At the HISS level, a near-interface Ga dangling bond backed by three N, Si3N4 on the polar faces of Al0.25Ga0.75N (0.6 Å into the Al0.25Ga0.75N from interface 1, the metal face, (0001), of Al0.25Ga0.75N against Si3N4, total charge 0, reaction: among the atoms of Ga• + HF, a step that breaks Al-H and N-H and forms H-H) (remark: one path at one site in one model; a more direct path may be much lower; a carrier stays in the bands, so the reacting atoms have another charge; not checked against measurements) shows a ΔE‡ (forward) of 1.08 eV and an Ea,rev of 0.13 eV.
According to B3LYP-D4/C-PCM with no outer waters, the aqueous [Ga(C2H4N4)(OH)(H2O)4]²⁺ ion (octahedral, singlet, ligand bound by 1 ring N, protonated at ring N; ligand, in any protonation state: 3-amino-1,2,4-triazole) has a d(Ga–N_ring) of 2.006 angstrom, a Ga–O(hydroxo) bond length of 1.861 angstrom, a shortest bond distance between gallium and an aqua ligand of 2.051 angstrom and a d_max(Ga–OH2) of 2.082 angstrom.
According to r²SCAN+rVV10, the removal of one surface atom as Ni(g) on initially bare Ni(100), after adsorbing 16.7 S per nm² (0.96 nm² cell) (remark: not checked against measurements; a rebuilt layer, which a real surface needn't reach; an upper bound; its electronic state is in doubt) has a lowest removal energy found among the sites, with any ligands supplied by the surface of 4.66 eV.
At the LAK + Landauer transport level, sulfur at the Σ5 [001](310) symmetrical tilt grain boundary in fcc iridium (interstitial segregant, 1.07 atoms/nm² of boundary) (remark: the same calculation in r2SCAN missed its lab check on pure metals' clean boundaries; may not be converged) shows a ΔγGB (specific resistance change from the clean GB) of -0.009 fΩ m², a specific resistance (resistance × area) of 0.811 fΩ m², a mean electron reflectivity of 62.0 % and a Landauer conductance divided by cross-sectional area of 0.7648 ×10¹⁵ S/m².
According to DFT (PBEsol), P42/nmc tetragonal Hf0.5Zr0.5O2, Mg on 3.12% of cation sites, compensating O vacancies on 1.56% of O sites (lattice-matched to the polar phase's (111) plane under -1% biaxial strain, own minimum-energy orientation, cation disorder from a single Zr16Hf15MgO63 SQS) (remark: not checked against measurements; the tetragonal cell is distorted, and is tetragonal only on average) has a smallest of the three pseudocubic lattice parameters of 5.072 angstrom, a middle pseudocubic lattice parameter of 5.079 angstrom and a longest pseudocubic axis of 5.149 angstrom.
According to DFT-LDA, polar orthorhombic (Pca21) HfO2 with Al on 6.25% of the cation sites and Ta on 6.25% of the cation sites (stress-free, one quasi-random Hf28Al2Ta2O64 cell) (remark: not checked against measurements) has an ε∞ (mean) of 5.15.
According to harmonic transition-state theory on rev-vdW-DF2, the reaction MoO(OH)* → MoO* + OH* on Si-terminated tetragonal MoSi2(112) (remark: this method missed its lab check on barriers) has a log10 of the forward rate coefficient in s⁻¹ at 200 °C of 2.7, a log10 of the forward rate coefficient in s⁻¹ at 300 °C of 4.3, a log10 of the forward rate coefficient in s⁻¹ at 400 °C of 5.5 and a log10 of the reverse rate constant in s⁻¹ at 300 °C, per site at unit coverages of 2.1.
At the r²SCAN+rVV10 level, SiMe4 adsorbed on bare Cu2O(111) (associative (non-dissociative) adsorption at 0.81 nm⁻²) (remark: not checked against measurements) shows an adsorption energy (negative if bound) of -0.81 eV.
According to r2SCAN meta-GGA, an In atom (neighbours O at 2.08, 2.18, 2.19 and 2.22 Å; H at 1.76 Å; nearest metal In at 3.30 Å; 1.76 Å from the defect) at interstitial H (charge -1; as H on metal; nearest metals In at 1.8 Å, In at 2.0 Å, Ga at 2.8 Å, In at 3.1 Å and Zn at 3.2 Å) in amorphous In-Ga-Zn-O (In:Ga:Zn = 2:2:1) (remark: not checked against measurements; a learned potential made the glass; usually not the lowest form at this charge; without the cell's charged background, about 0.2 eV higher per unit of positive charge; with the core hole its sign may differ) has an In 1s XPS binding energy shift (initial-state approximation) referenced to the mean of all In sites in the defect-free film of 0.21 eV and an In 1s binding energy shift without final-state effects, relative to the same atom in the absence of the defect of -0.19 eV.
At the DFT (PBEsol) level, an individual C atom on the (110) surface of W (remark: the same calculation in r2SCAN+rVV10 missed its lab check on barriers) shows a hopping barrier along the easiest diffusion direction of 1.189 eV.
According to r²SCAN ΔSCF on HSE06 geometries, a Si atom (bonded to 4 C at 1.85 to 1.88 Å; 1.8 Å from the defect's centre; 1.4 Å into the 4H-SiC from the interface at the C face (000-1) of 4H-SiC) at a C dangling bond (backed by three Si) (charge 0; spin moment 1 μB; 1.0 Å into the 4H-SiC from the interface at the C face (000-1) of 4H-SiC) in a stack of SiO2 on the {0001} faces of 4H-SiC (structural model 2) (remark: atoms' shifts narrowly missed their lab check; one small model of the interface; the mean of any spin-split line; the frozen core made Si's shifts 12% too large in test molecules) has a Si 2p binding energy shift with respect to the same atom without the defect of -0.07 eV.
At the r2SCAN meta-GGA level, an O atom (bonded to 1 Ta at 1.85 Å and 1 Ti at 1.93 Å with an angle of 107°; 2.0 Å into the amorphous Ta2O5 from the electrode's outer plane) in a stack of Ta2O5 (amorphous) contacted on both sides by TiN(001) (remark: one small model of the interface) shows a Bader partial charge q of oxygen (ground state) of -1.12 e and an on-site electron population difference, core-hole state minus ground state, in bands within ~1 eV of EF of -0.01.
At the scalar-relativistic Hartree-Fock level, an isolated pair of neutral F and Bi atoms (lowest electronic state found, relative to the separate atoms) (remark: not checked against measurements) shows a pair potential V(r) at r = 0.25 Å of 7264.9 eV, a pair potential V(r) at r = 0.3 Å of 4687.9 eV, a pair potential V(r) at r = 0.35 Å of 3173.5 eV, a pair potential V(r) at r = 0.4 Å of 2233.1 eV, a pair potential V(r) at r = 0.45 Å of 1612.8 eV and a pair potential V(r) at r = 0.5 Å of 1183.5 eV.
According to r²SCAN+rVV10//rev-vdW-DF2, the reaction WCl5* + SiI3* → WCl4* + SiClI3* on the Si-terminated tetragonal WSi2(112) surface (remark: the same calculation in rev-vdW-DF2 missed its lab check; a much lower path may exist; a reactant or product has no intact minimum; further bonds break past the saddle) has an energy barrier measured from the isolated adsorbed reactants of 1.42 eV.
According to r2SCAN meta-GGA, an O atom (bonded to 4 In; 3.46 Å from the defect) at an O vacancy (charge +2; the missing O was bonded to 3 In; nearest metals In at 2.1 Å, In at 2.2 Å, In at 2.6 Å, In at 2.7 Å and Zn at 3.6 Å) in amorphous In-Ga-Zn-O (In:Ga:Zn = 3:1:2) (remark: not checked against measurements; a learned potential made the glass; without the cell's charged background, about 0.2 eV higher per unit of positive charge; with the core hole its sign may differ) has an O 1s XPS binding energy shift (initial-state approximation) referenced to the mean of all O sites in the defect-free film of 0.58 eV and an O 1s binding energy shift without final-state effects, relative to the same atom in the absence of the defect of 0.24 eV.
At the HSE06 hybrid DFT level, the (F_{O} + B_{Si}) complex in low quartz (silica) (charge -1, spin 1/2, about C1 symmetry, nucleus: O with 2 Si at 1.59 to 1.65 Å, 1.65 Å from the atom with the most spin) (remark: this charge is never the stable one) shows a ¹⁷O A_iso of -125 MHz, a ¹⁷O anisotropic hfi parameter (A∥ − a)/2 of -11.9 MHz, a nuclear quadrupole coupling constant of ¹⁷O of -5.17 MHz, a quadrupole asymmetry parameter of 0.16, a site spin magnetisation (Voronoi-cell integration) of 0.090 electrons and a PAW-sphere s spin population of the atom of 0.014 electrons.
At the r2SCAN meta-GGA level, fluorite-type Ga2Pt (Fm-3m) (remark: not checked against measurements) shows a G/A (ballistic) across (001) of 0.942 ×10¹⁵ S/m², a G/A (ballistic) across (110) of 0.891 ×10¹⁵ S/m², a G/A (ballistic) across (111) of 0.936 ×10¹⁵ S/m² and an average Sharvin conductance per unit area over all plane orientations of 0.922 ×10¹⁵ S/m².
According to DFT (PBEsol), Cu on the Si site at the Σ11 (113)[1-10] symmetric tilt grain boundary in fluorite NiSi2 (solute concentration at the boundary of 1 atom/0.72 nm²) (remark: not checked against measurements; the solute relaxes over 1 Å off that site) has an E_seg,min (from a substitutional site in bulk NiSi2, negative if bound) of 0.18 eV.
According to a collision-limit estimate on ωB97M(2)//PBE0-D3(BJ), the gas-phase reaction ZrCl3(hmds) → ZrCl3 + hmds (hmds: bis(trimethylsilyl)amido) (remark: not checked against measurements) has an upper bound on log10(k∞/s⁻¹) at 200 °C of -29.8, an upper bound on log10(k∞/s⁻¹) at 300 °C of -21.0 and an upper bound on log10(k∞/s⁻¹) at 400 °C of -14.8.
At the PBE0-D3(BJ) level, the gas-phase reaction NH2Cl → NH2 + Cl (remark: not checked against measurements) shows a bond strength as the dissociation enthalpy at T = 298 K of 254.2 kJ mol⁻¹ and a reaction entropy at 298 K and 1 bar of 119 J/(mol K).
At the rev-vdW-DF2 level, N2(ads) on Mo(111) (remark: this method missed its lab check on binding energies) shows a ΔG_ads (harmonic approximation, 200 °C, 10 Pa) of -0.25 eV, a ΔG_ads (harmonic approximation, 300 °C, 10 Pa) of 0.00 eV and a ΔG_ads (harmonic approximation, 400 °C, 10 Pa) of 0.24 eV.
According to RPBE//rev-vdW-DF2, the reaction RhCp(CO)2* → Rh(cyclo[CCHCHCHCH])(CO)2* + H* on Rh(111) precovered with 1.3 (Cp) per nm² (surface cell area 1.57 nm²) (remark: the barrier may be too high, as the path starts above the reactants' lowest state; the clean surface's value is doubtful) has a change in transition-state energy from the clean surface, with both energies relative to the gas of 0.14 eV.
At the r²SCAN+rVV10//rev-vdW-DF2 level, the reaction CH2OH* → HCHO* + H* on Sc/Si-terminated ScSi(010) (axes c < a < b) (remark: not checked against measurements) shows a ΔE_rxn (species adsorbed separately) of -0.74 eV.
According to HSE06 on r²SCAN geometries, an O atom (bonded to 1 Ga and 2 Zn at 1.86 to 1.98 Å) in amorphous Ga-Zn oxide (Ga:Zn = 1:1) (defect-free, quenched sample 2) (remark: such values missed their lab check; a learned potential made the glass) has a nuclear quadrupole coupling constant C_Q of ¹⁷O of 5.40 MHz.